hydroxylated (0001) slab of wurtzite ZnO (bridging OH: 5.6 nm⁻²), surface Zn atom (bonded to 3 O, and to N of the adsorbate; 1.4 Å below the adsorbate-free surface's top heavy atom; one of 2 alike) beside intact adsorbed N2H4, coverage 0.92 per nm² | r²SCAN ΔSCF on r²SCAN+rVV10 geometries (remark: the slab has an unscreened polarization field; a bond of the surface opens) | final-state component of the Zn 2p3/2 CLS (referenced to the substrate line): 0.08 eV